Calculated properties

Formula	System	Functional	Remark	Result
isolated neutral Zn–Sb diatomic system	lowest electronic state found, relative to the separated-atom limit	scalar-relativistic Hartree-Fock	not checked against measurements	interaction energy (1.3 Å apart) 45.18 eV; interaction energy (1.4 Å apart) 30.13 eV; interaction energy (1.5 Å apart) 20.42 eV; interaction energy (1.6 Å apart) 14.00 eV; interaction energy (1.8 Å apart) 6.754 eV; interaction energy (2 Å apart) 3.413 eV
gaseous WO(NMe2)	name: (dimethylamido)oxotungsten	ωB97M-V//ωB97X-D3(BJ)	not checked against measurements	vertical ionization energy 7.78 eV; vertical electron affinity 1.17 eV
Cu(111) (clean surface)	(ethylcyclopentadienyl)(pyrrolyl)ruthenium adsorbed, in-plane cell area 0.88 nm²	transition-state theory on optB88-vdW//r²SCAN+rVV10	not checked against measurements; a lower, reacted state exists; crowded by its periodic images	Arrhenius activation energy of molecular desorption (250 °C) 1.40 eV; log10 of the rate constant of molecular desorption in s⁻¹ (150 °C) 1.3; log10 of the rate constant of molecular desorption in s⁻¹ (250 °C) 4.5; log10 of the rate constant of molecular desorption in s⁻¹ (350 °C) 6.7; log10 of the rate constant of molecular desorption in s⁻¹ (450 °C) 8.2
amorphous HfO2 with 6.7×10¹⁴ OH/cm²	reaction OH* + EtSH → SEt* + H2O (EtSH = ethanethiol), 1.19 nm² slab cell, gas phase at 10 Pa	transition-state theory on ωB97M-V//r²SCAN+rVV10	r2SCAN+rVV10 missed its lab check on sticking probabilities; an approximate top, which may be no true saddle; one patch of a glass that a learned potential made	log10 of the net rate per site in s⁻¹, ignoring competing reactions (150 °C) 1.6; log10 of the net rate per site in s⁻¹, ignoring competing reactions (250 °C) 2.0; log10 of the net rate per site in s⁻¹, ignoring competing reactions (350 °C) 2.1; log10 of the net rate per site in s⁻¹, ignoring competing reactions (450 °C) 2.1
Ru(0001) (clean surface)	reaction Ru(tmm)(CO)3 → Ru(tmm)(CO)2* + CO* (Ru(tmm)(CO)3 = tricarbonyl(trimethylenemethane)ruthenium), 1.01 nm² slab cell, gas phase at 10 Pa	transition-state theory on r²SCAN+rVV10	this method missed its lab check on sticking probabilities; an unconfirmed saddle; the adsorbed molecule has a nearly broken bond; the product can fall back, so it assumes a further step that takes 1 s; with estimated vibrations	log10 of the net rate per site in s⁻¹, ignoring competing reactions (150 °C) 0.5; log10 of the net rate per site in s⁻¹, ignoring competing reactions (250 °C) 0.6; log10 of the net rate per site in s⁻¹, ignoring competing reactions (350 °C) 0.6; log10 of the net rate per site in s⁻¹, ignoring competing reactions (450 °C) 0.6
bare, unpassivated amorphous InGaZnO4	C atom (in CH3; bonded to 3 H, and to In of the surface) of reacted AlMe3 (split into C2H6Al (on O and Zn) and CH3 (on In)), areal coverage of 0.86 per square nanometer	PBEsol ΔSCF on r²SCAN+rVV10 geometries	its lab check passed, but had no case like this; one small patch, and a learned potential made the glass; other products may be lower	core-level C 1s binding energy (from the vacuum level of the adsorbate-free surface, calibrated to one measured line) 289.55 eV
non-crystalline In–Ga–Zn oxide with [In]:[Ga]:[Zn] = 2:2:1	In atom (bonded to 6 O at 2.08 to 2.35 Å), defect-free quenched configuration #2	LAK on r²SCAN geometries	such values missed their lab check, which had only other elements; a learned potential made the glass; the sign means little, as η is near 1	quadrupole coupling C_Q of ¹¹⁵In -185 MHz
AbC AbC-stacked parallel SnS2-on-HfS2 heterobilayer	sites labeled bottom to top, uppercase for anions and lowercase for cations, strained to the same lattice parameter	LDA	not checked against measurements	interlayer spacing between the facing atomic planes 2.796 Å; electrostatic potential step (vacuum above minus below) -53.8 mV; interlayer shear mode of rigid layers 19.3 cm-1; interlayer breathing mode of rigid layers 35.1 cm-1
Cu2O(100) with 5.6 bridging OH per nm² (a model of copper's native oxide)	H2O adsorbed on a full inhibitor layer of aniline (bound by aniline + OH* → C6H6N* + H2O; 4.2 per nm²), 1.43 nm² cell	transition-state theory on rev-vdW-DF2//r²SCAN+rVV10	r2SCAN+rVV10 missed its lab check on layers' densities and losses	log10 of the rate constant of molecular desorption in s⁻¹ (150 °C) 12.4
thermal atomic layer deposition of Mo on Mo(110) using MoOCl3, HI and H2, pulsed in that order	doses: 10 Pa for 2 s then 100 Pa for 10 s then 100 Pa for 10 s, with 5 s purges	a mean-field microkinetic model on optB88-vdW//rev-vdW-DF2 (worse than guessing on published processes)	this model missed its lab check; saturation is unsure, as dense layers rebuild the surface; the window has gaps; near this end, growth that counts as self-limited may still rise with the dose	highest temperature of the ALD window (scanned from 50 to 400 °C) 400 °C
electron-induced fragmentation of gas-phase MoCl into Cl⁺, a neutral molybdenum atom and 2 outgoing electrons	-	CCSD(T)//ωB97X-D3(BJ)	not checked against measurements	thermochemical threshold energy at 0 K 16.62 eV
gaseous C6F12O⁻	doublet, anion of: perfluoro(2-methyl-3-pentanone)	ωB97X-D3(BJ)	-	least positive Hirshfeld charge on one F atom -0.13 e; most positive Hirshfeld charge on one F atom -0.08 e; least positive Hirshfeld charge on one C atom -0.13 e; most positive Hirshfeld charge on one C atom 0.19 e; Hirshfeld charge on the O atom -0.37 e; lowest Hirshfeld spin population on one F atom 0.00
α-TeO2	C in an interstitial position, chemical potentials referenced to the elemental phases	r²SCAN with HSE06 band edges	a lower state may be missing; not checked against measurements	formation energy with Fermi level in mid gap 2.11 eV; most stable charge with Fermi level in mid gap 2 e
bare AlN (10-10) substrate	F atom (bonded to W; F-W 1.82 Å; one of 2 alike) of intact adsorbed WF6, areal coverage of 1.08 per square nanometer	r²SCAN ΔSCF on r²SCAN+rVV10 geometries	not checked against measurements; partly dissociated, with a bond stretched by over 18%; at best metastable, as a reacted form is lower; less sure, as electrons probably drifted into a level that the hole pulls down	core-level F 1s binding-energy shift (relative to F bonded to W in gaseous WF6) -2.36 eV; final-state (screening) part of the F 1s shift (relative to F bonded to W in gaseous WF6) -1.80 eV
amorphous Si2N2O	one triplet O2 molecule, at one cell's bottleneck, in a ring of 5 Si, 4 N and 1 O atoms, centred 1.9 Å from the nearest atom of the undisturbed glass, closest contact O to O 2.20 Å	r²SCAN+rVV10	a learned potential made the glass; the search can miss sites where the gas takes an electron or reacts; for the intact gas, which may also react with the glass; the gas is partly an ion, which semilocal DFT favours	length of the hop over the barrier 6.1 Å; largest net move of an atom of the glass in the hop over the barrier 0.2 Å; barrier of that single hop from its shallower side (at coarser settings) 2.66 eV; barrier of that single hop from its deeper side (at coarser settings) 3.63 eV
electron-induced dipolar dissociation of gaseous CO(OH)2 into HOCO⁺ and OH⁻	parent molecule: carbonic acid	B2GP-PLYP-D3(BJ)//ωB97X-D3(BJ)	not checked against measurements	thermochemical threshold energy at 0 K 10.95 eV
thermal ALD of RhSi on Si-terminated MnP-type RhSi(011) (axes b < a < c) from Rh(CH2CHCH2)(CO)2, then SiH2Cl2	doses: 10 Pa for 2 s then 100 Pa for 10 s, with 5 s purges	a mean-field microkinetic model on rev-vdW-DF2 (worse than guessing on published processes)	this model missed its lab check; growth from the precursor alone may be false; the model has no sink for the precursor's carbon, so any that stays limits growth; some by-products' volatility is assumed; self-limited growth, off the film's composition	net Rh growth per cycle (300 °C) 8.3 atoms/nm²; net Si growth per cycle (300 °C) 2.2 atoms/nm²
the reaction CH3C(CH3)N* → CH3C(CH2)N* + H* on Co(0001)	-	rev-vdW-DF2	this method missed its lab check	activation barrier from the adsorbed reactant 0.84 eV
α-cristobalite SiO2(101) with single silanols (one OH per surface Si) at 4.9 per nm²	reaction O-H* + HfCp(NMe2)3 → O-Hf(C5H5)(NMe2)2* + HNMe2 (first ligand exchange), in-plane supercell area 1.63 nm²	r²SCAN+rVV10	not checked against measurements	adsorption energy before reaction (negative if bound) -1.10 eV; reaction energy (from the separated reactants to the separated products) -1.55 eV; reaction energy (from the separated reactants to the separated products, at the best site found) -1.80 eV; reaction energy (from the separated reactants to the adsorbed products, before desorption) -2.26 eV; desorption energy of the gaseous product 0.71 eV
reaction 5 Ta((CH3)3CN)(N(CH3)2)3(g) + 29/2 Si2Cl6(g) → Ta5Si3(s) + 5 CH3C(CH2)CH3(g) + 10 CH3NCH2(g) + 26 SiCl2(g) + 10 HCN(g) + 35 HCl(g)	-	rev-vdW-DF2	this method missed its lab check, putting depositions too far uphill	electronic reaction energy 99.13 eV; reaction free energy with each gas at 1 bar (200 °C) 42.53 eV; reaction free energy with each gas at 1 bar (300 °C) 32.23 eV; reaction free energy with each gas at 1 bar (400 °C) 21.97 eV
polar orthorhombic Hf0.5Zr0.5O2 (space group 29) with cation-site Mg at 3.12% and compensating O vacancies on 1.56% of the O sublattice	(111) film, +1% biaxial strain, Zr16Hf15MgO63 SQS cell, homogeneous polarization switching via the tetragonal phase	r²SCAN	not checked against measurements; the tetragonal structure is distorted	switching barrier 42.5 meV per formula unit; energy of the reversed state relative to the start, with the dopants left in place 8.4 meV per formula unit; spontaneous polarization (half the charge switched along c) 45.3 μC/cm²
bare W(110) slab	S atom (in C2H5S; bonded to C, and to 3 W of the surface) of the adsorbed product of the step EtSH → SEt* + H* (EtSH dissociates at a bond to H), areal coverage of 0.88 per square nanometer	RPBE ΔSCF on r²SCAN+rVV10 geometries	its lab check passed, but had no case like this; the product may have lower forms	core-level S 2p3/2 binding energy (from the Fermi level, calibrated to one measured line) 162.92 eV
O vacancy with 2 added F atoms near the amorphous HfO2/amorphous InGa3Zn2O8 interface	at a depth of 0.1 Å in amorphous HfO2 from interface 2	HSE06	one site in one model	net spin moment (charge state +1) 1 μB; largest Hirshfeld spin of one atom, on O (charge state +1) 0.71 μB
lone Pb atom on a substrate-free pristine 1H-MoTe2 single layer	at the saddle point for penetration through the sheet	r²SCAN+rVV10	-	distance from the sheet's mid-plane 1.71 Å; Bader charge of Pb 0.45 e; Hirshfeld moment of Pb 0.12 μB; net spin moment 2 μB; shortest Pb-Te distance 2.75 Å; shortest Pb-Mo distance 2.84 Å
gas-phase reaction Al(EtCp)(CH3)2 → Al(CH3)3 + cyclo[C(CH2)CHCHCHCH]	-	r²SCAN-D4//PBE0-D3(BJ)	the same calculation in ωB97M-V missed its lab check on main-group barriers; a bond opens before this saddle, over an unknown barrier	activation enthalpy at 298 K (one step) 168.0 kJ/mol
surface dissociation step TiF2* + * → TiF* + F* on N/Ti-terminated TiN(100)	-	rev-vdW-DF2	-	Ti-F distance in the transition state (breaking bond) 2.82 Å; magnitude of the transition state's imaginary frequency (rigid slab) 40 cm-1; net Bader charge on the adsorbate in the transition state -0.05 e; zero-point correction to the forward barrier -0.02 eV
reaction Cr(CO)6(g) + e⁻ → Cr(CO)5⁻(g) + CO⁺(g) + e⁻	-	ωB97M-V//ωB97X-D3(BJ)	not checked against measurements	thermochemical threshold energy at 0 K 13.97 eV
non-crystalline In–Ga–Zn oxide with [In]:[Ga]:[Zn] = 5:1:6	O atom (bonded to 2 In and 2 Zn; 3.36 Å from the defect) at an O vacancy (charge +2; the missing O was bonded to 1 In and 3 Zn; nearest metals Zn at 1.8 Å, Zn at 2.4 Å, Zn at 2.5 Å, Zn at 2.9 Å and In at 3.2 Å)	HSE06 on r²SCAN geometries	such values missed their lab check; a learned potential made the glass	quadrupole coupling C_Q of ¹⁷O 2.02 MHz
one N atom replacing one O atom in amorphous In-Zn oxide (In:Zn atomic ratio 1:1)	averaged over sites, EF = CBM, ½N2 and ½O2 references	HISS	a learned potential made the glass; not checked against measurements, and a related check on crystals missed; a single hole may be bound too weakly	formation energy (charge 0) 4.81 eV
clean GaAs(111)B-2×2	neutral Sb atom on As's site, 1.66 nm² cell	RPBE//r²SCAN+rVV10	r2SCAN+rVV10 missed its lab check	segregation energy from the fifth atomic layer to an adatom's place (negative if favourable) -0.67 eV; segregation energy from the fifth atomic layer to the top atomic layer (a site that bears an adatom) (negative if favourable) -0.14 eV; segregation energy from the fifth atomic layer to the top atomic layer (a threefold site) (negative if favourable) -0.22 eV; segregation energy from the fifth atomic layer to the third atomic layer (negative if favourable) -0.03 eV
amorphous InGaO_x (In/Ga = 3/1)	O atom (bonded to 1 In and 2 Ga; 3.82 Å from the defect) at interstitial H (charge +1; as a hydroxyl; nearest metals Ga at 2.5 Å, In at 2.7 Å, Ga at 2.9 Å, Ga at 3.2 Å and In at 3.2 Å)	r²SCAN	such values missed their lab check; a learned potential made the glass	quadrupole coupling C_Q of ¹⁷O 6.13 MHz; field-gradient asymmetry η 0.17
gas-phase reaction CuCl(PEt3) → CuCl + PEt3	-	a collision-limit estimate on r²SCAN-D4//PBE0-D3(BJ)	not checked against measurements	log10 of an upper bound on the high-pressure rate constant in s⁻¹ (200 °C) -10.6; log10 of an upper bound on the high-pressure rate constant in s⁻¹ (300 °C) -5.6; log10 of an upper bound on the high-pressure rate constant in s⁻¹ (400 °C) -2.0